Computed values

At the r2SCAN+rVV10 level, ThSiI in P-3m1 shows an enthalpy of formation of -1.08 eV per atom.